Relaxed structures from a DFT study of WC (P-6m2); WC-type structure, in uniaxial strain normal to (0001)

They can include metastable forms, forms that only their symmetry keeps from distorting, and reference structures, such as a clean host or a free molecule. Many lattices were held, and may come from another functional.

The crystal (WC), relaxed in r2SCAN with its uniaxial tensile strain held at 1.2% and no other strain:
{"group": "P-6m2", "cell": {"a": 2.912, "c": 2.87}, "sites": [["C", "1d", "1/3", "2/3", 0.5], ["W", "1a", 0, 0, 0]]}

The crystal (WC), relaxed in r2SCAN with its uniaxial tensile strain held at 3% and no other strain:
{"group": "P-6m2", "cell": {"a": 2.912, "c": 2.921}, "sites": [["C", "1d", "1/3", "2/3", 0.5], ["W", "1a", 0, 0, 0]]}

The crystal (WC), relaxed in r2SCAN with its uniaxial tensile strain held at 6% and no other strain:
{"group": "P-6m2", "cell": {"a": 2.912, "c": 3.006}, "sites": [["C", "1d", "1/3", "2/3", 0.5], ["W", "1a", 0, 0, 0]]}

The crystal (WC), relaxed in r2SCAN with its uniaxial tensile strain held at 9% and no other strain:
{"group": "P-6m2", "cell": {"a": 2.912, "c": 3.091}, "sites": [["C", "1d", "1/3", "2/3", 0.5], ["W", "1a", 0, 0, 0]]}

The crystal (WC), relaxed in r2SCAN with its uniaxial tensile strain held at 12% and no other strain:
{"group": "P-6m2", "cell": {"a": 2.912, "c": 3.176}, "sites": [["C", "1d", "1/3", "2/3", 0.5], ["W", "1a", 0, 0, 0]]}

The crystal (WC), relaxed in r2SCAN with its uniaxial tensile strain held at 15% and no other strain:
{"group": "P-6m2", "cell": {"a": 2.912, "c": 3.261}, "sites": [["C", "1d", "1/3", "2/3", 0.5], ["W", "1a", 0, 0, 0]]}

The crystal (WC), relaxed in r2SCAN with its uniaxial tensile strain held at 18% and no other strain:
{"group": "P-6m2", "cell": {"a": 2.912, "c": 3.346}, "sites": [["C", "1d", "1/3", "2/3", 0.5], ["W", "1a", 0, 0, 0]]}

The crystal (WC), relaxed in r2SCAN with its uniaxial tensile strain held at 21% and no other strain:
{"group": "P-6m2", "cell": {"a": 2.912, "c": 3.431}, "sites": [["C", "1d", "1/3", "2/3", 0.5], ["W", "1a", 0, 0, 0]]}

The crystal (WC), relaxed in r2SCAN with its uniaxial tensile strain held at 24% and no other strain:
{"group": "P-6m2", "cell": {"a": 2.912, "c": 3.516}, "sites": [["C", "1d", "1/3", "2/3", 0.5], ["W", "1a", 0, 0, 0]]}

The crystal (WC), relaxed in r2SCAN with its uniaxial tensile strain held at 27% and no other strain:
{"group": "P-6m2", "cell": {"a": 2.912, "c": 3.601}, "sites": [["C", "1d", "1/3", "2/3", 0.5], ["W", "1a", 0, 0, 0]]}

The crystal (WC), relaxed in r2SCAN with its uniaxial tensile strain held at 30% and no other strain:
{"group": "P-6m2", "cell": {"a": 2.912, "c": 3.686}, "sites": [["C", "1d", "1/3", "2/3", 0.5], ["W", "1a", 0, 0, 0]]}

The crystal (WC), relaxed in r2SCAN with its uniaxial tensile strain held at 33% and no other strain:
{"group": "P-6m2", "cell": {"a": 2.912, "c": 3.771}, "sites": [["C", "1d", "1/3", "2/3", 0.5], ["W", "1a", 0, 0, 0]]}

The crystal (WC), relaxed in PBEsol with its uniaxial tensile strain held at 1.2% and no other strain:
{"group": "P-6m2", "cell": {"a": 2.899, "c": 2.862}, "sites": [["C", "1d", "1/3", "2/3", 0.5], ["W", "1a", 0, 0, 0]]}

The crystal (WC), relaxed in PBEsol with its uniaxial tensile strain held at 3% and no other strain:
{"group": "P-6m2", "cell": {"a": 2.899, "c": 2.913}, "sites": [["C", "1d", "1/3", "2/3", 0.5], ["W", "1a", 0, 0, 0]]}

The crystal (WC), relaxed in PBEsol with its uniaxial tensile strain held at 6% and no other strain:
{"group": "P-6m2", "cell": {"a": 2.899, "c": 2.998}, "sites": [["C", "1d", "1/3", "2/3", 0.5], ["W", "1a", 0, 0, 0]]}

The crystal (WC), relaxed in PBEsol with its uniaxial tensile strain held at 9% and no other strain:
{"group": "P-6m2", "cell": {"a": 2.899, "c": 3.082}, "sites": [["C", "1d", "1/3", "2/3", 0.5], ["W", "1a", 0, 0, 0]]}

The crystal (WC), relaxed in PBEsol with its uniaxial tensile strain held at 12% and no other strain:
{"group": "P-6m2", "cell": {"a": 2.899, "c": 3.167}, "sites": [["C", "1d", "1/3", "2/3", 0.5], ["W", "1a", 0, 0, 0]]}

The crystal (WC), relaxed in PBEsol with its uniaxial tensile strain held at 15% and no other strain:
{"group": "P-6m2", "cell": {"a": 2.899, "c": 3.252}, "sites": [["C", "1d", "1/3", "2/3", 0.5], ["W", "1a", 0, 0, 0]]}

The crystal (WC), relaxed in PBEsol with its uniaxial tensile strain held at 18% and no other strain:
{"group": "P-6m2", "cell": {"a": 2.899, "c": 3.337}, "sites": [["C", "1d", "1/3", "2/3", 0.5], ["W", "1a", 0, 0, 0]]}

The crystal (WC), relaxed in PBEsol with its uniaxial tensile strain held at 21% and no other strain:
{"group": "P-6m2", "cell": {"a": 2.899, "c": 3.422}, "sites": [["C", "1d", "1/3", "2/3", 0.5], ["W", "1a", 0, 0, 0]]}

The crystal (WC), relaxed in PBEsol with its uniaxial tensile strain held at 24% and no other strain:
{"group": "P-6m2", "cell": {"a": 2.899, "c": 3.507}, "sites": [["C", "1d", "1/3", "2/3", 0.5], ["W", "1a", 0, 0, 0]]}

The crystal (WC), relaxed in PBEsol with its uniaxial tensile strain held at 27% and no other strain:
{"group": "P-6m2", "cell": {"a": 2.899, "c": 3.591}, "sites": [["C", "1d", "1/3", "2/3", 0.5], ["W", "1a", 0, 0, 0]]}

The crystal (WC), relaxed in PBEsol with its uniaxial tensile strain held at 30% and no other strain:
{"group": "P-6m2", "cell": {"a": 2.899, "c": 3.676}, "sites": [["C", "1d", "1/3", "2/3", 0.5], ["W", "1a", 0, 0, 0]]}

The crystal (WC), relaxed in PBEsol with its uniaxial tensile strain held at 33% and no other strain:
{"group": "P-6m2", "cell": {"a": 2.899, "c": 3.761}, "sites": [["C", "1d", "1/3", "2/3", 0.5], ["W", "1a", 0, 0, 0]]}

The crystal (WC), relaxed in PBEsol with its uniaxial tensile strain held at 36% and no other strain:
{"group": "P-6m2", "cell": {"a": 2.899, "c": 3.846}, "sites": [["C", "1d", "1/3", "2/3", 0.5], ["W", "1a", 0, 0, 0]]}

The crystal (WC), relaxed in RPBE with its uniaxial tensile strain held at 1.2% and no other strain:
{"group": "P-6m2", "cell": {"a": 2.933, "c": 2.891}, "sites": [["C", "1d", "1/3", "2/3", 0.5], ["W", "1a", 0, 0, 0]]}

The crystal (WC), relaxed in RPBE with its uniaxial tensile strain held at 3% and no other strain:
{"group": "P-6m2", "cell": {"a": 2.933, "c": 2.943}, "sites": [["C", "1d", "1/3", "2/3", 0.5], ["W", "1a", 0, 0, 0]]}

The crystal (WC), relaxed in RPBE with its uniaxial tensile strain held at 6% and no other strain:
{"group": "P-6m2", "cell": {"a": 2.933, "c": 3.029}, "sites": [["C", "1d", "1/3", "2/3", 0.5], ["W", "1a", 0, 0, 0]]}

The crystal (WC), relaxed in RPBE with its uniaxial tensile strain held at 9% and no other strain:
{"group": "P-6m2", "cell": {"a": 2.933, "c": 3.114}, "sites": [["C", "1d", "1/3", "2/3", 0.5], ["W", "1a", 0, 0, 0]]}

The crystal (WC), relaxed in RPBE with its uniaxial tensile strain held at 12% and no other strain:
{"group": "P-6m2", "cell": {"a": 2.933, "c": 3.2}, "sites": [["C", "1d", "1/3", "2/3", 0.5], ["W", "1a", 0, 0, 0]]}

The crystal (WC), relaxed in RPBE with its uniaxial tensile strain held at 15% and no other strain:
{"group": "P-6m2", "cell": {"a": 2.933, "c": 3.286}, "sites": [["C", "1d", "1/3", "2/3", 0.5], ["W", "1a", 0, 0, 0]]}

The crystal (WC), relaxed in RPBE with its uniaxial tensile strain held at 18% and no other strain:
{"group": "P-6m2", "cell": {"a": 2.933, "c": 3.371}, "sites": [["C", "1d", "1/3", "2/3", 0.5], ["W", "1a", 0, 0, 0]]}

The crystal (WC), relaxed in RPBE with its uniaxial tensile strain held at 21% and no other strain:
{"group": "P-6m2", "cell": {"a": 2.933, "c": 3.457}, "sites": [["C", "1d", "1/3", "2/3", 0.5], ["W", "1a", 0, 0, 0]]}

The crystal (WC), relaxed in RPBE with its uniaxial tensile strain held at 24% and no other strain:
{"group": "P-6m2", "cell": {"a": 2.933, "c": 3.543}, "sites": [["C", "1d", "1/3", "2/3", 0.5], ["W", "1a", 0, 0, 0]]}

The crystal (WC), relaxed in RPBE with its uniaxial tensile strain held at 27% and no other strain:
{"group": "P-6m2", "cell": {"a": 2.933, "c": 3.629}, "sites": [["C", "1d", "1/3", "2/3", 0.5], ["W", "1a", 0, 0, 0]]}

The crystal (WC), relaxed in RPBE with its uniaxial tensile strain held at 30% and no other strain:
{"group": "P-6m2", "cell": {"a": 2.933, "c": 3.714}, "sites": [["C", "1d", "1/3", "2/3", 0.5], ["W", "1a", 0, 0, 0]]}

The crystal (WC), relaxed in RPBE with its uniaxial tensile strain held at 33% and no other strain:
{"group": "P-6m2", "cell": {"a": 2.933, "c": 3.8}, "sites": [["C", "1d", "1/3", "2/3", 0.5], ["W", "1a", 0, 0, 0]]}
